DFT results

C8H12S4 (P-1) (under 1.5 GPa) was studied in r2SCAN+D4 (remark: doubtful), where its electron effective mass equals 2.06 mₑ. Pb2ZrTiO6 (P4/mmm) was studied in AM05+U (remark: doubtful), where its electron effective mass equals 0.83 mₑ. HfZrPdS6 (P1) (+2% (010) biaxial strain) was studied in r2SCAN (remark: doubtful), where its electron effective mass equals 0.45 mₑ. Within r2SCAN, ordered K1.75Na0.25O (Imm2) is found to have an electron effective mass of 0.41 mₑ. C5Cl3MnO5Sn (P21/c) (-2% (001) biaxial strain) was studied in HSE06, where its electron effective mass equals 1.69 mₑ. Cs4SrCaMg2Bi4 (P1) was studied in r2SCAN, where its electron effective mass equals 0.15 mₑ. CdAlNO (Pmc21) was studied in LAK, where its electron effective mass equals 0.26 mₑ. SrLuCuS2Se (Cmcm) was studied in WC, where its electron effective mass equals 0.62 mₑ. Within rev-vdW-DF2, CdI2-type SiS2 (under +2.25% shear between [0001] and [11-20]) (remark: doubtful) is found to have an electron effective mass of 0.37 mₑ. face-centered cubic Ar was studied in HSE06+D3, where its electron effective mass equals 0.60 mₑ. Experiment gives it an electron mass of 0.45 m_e (solid, from Wannier series of methyl iodide impurity, impurity absorption spectra). ordered Mg0.25Zn0.75O (Cm) was studied in r2SCAN, where its electron effective mass equals 0.25 mₑ. MgB2S4 (I4/m) was studied in LMBJ, where its electron effective mass equals 0.65 mₑ.